First-principles data

Compound & System & Theory & Remark & Result \\
\hline
free-standing HfO$_{2}$ slab (parent phase: monoclinic P21/c, orientation: (-101), cation layers: 8) & with 1 HF taken up on each face per 35 Å² cell & r2SCAN+rVV10 & not checked against measurements & layer-resolved ECoN averaged over both slab faces, cation layer 1 from the surface 5.7; layer-resolved ECoN averaged over both slab faces, cation layer 2 from the surface 6.7; layer-resolved ECoN averaged over both slab faces, cation layer 3 from the surface 6.7; layer-resolved ECoN averaged over both slab faces, cation layer 4 from the surface 6.8 \\
free-standing ZrO$_{2}$ slab (parent phase: monoclinic P21/c, orientation: (-111), cation layers: 8) & bare & r2SCAN+rVV10 & not checked against measurements & layer-resolved ECoN averaged over both slab faces, cation layer 1 from the surface 5.8; layer-resolved ECoN averaged over both slab faces, cation layer 2 from the surface 6.8; layer-resolved ECoN averaged over both slab faces, cation layer 3 from the surface 6.7; layer-resolved ECoN averaged over both slab faces, cation layer 4 from the surface 6.7 \\
a free-standing (101) film of 8 cation layers cut from polar orthorhombic (Pca21) Hf0.5Zr0.5O2 & polar axis c, Hf and Zr in alternate planes, in-plane lattice relaxed, with areas as cut, bare, faces named by its polarization as cut & r2SCAN+rVV10 & not checked against measurements; the film left that phase as it relaxed, and what it became depends on the search & effective coordination number (ECoN) of cation layer 1 from the positive polar face 5.1; effective coordination number (ECoN) of cation layer 2 from the positive polar face 6.9; effective coordination number (ECoN) of cation layer 3 from the positive polar face 6.7; effective coordination number (ECoN) of cation layer 4 from the positive polar face 6.8; effective coordination number (ECoN) of cation layer 5 from the positive polar face 6.8; effective coordination number (ECoN) of cation layer 6 from the positive polar face 6.7 \\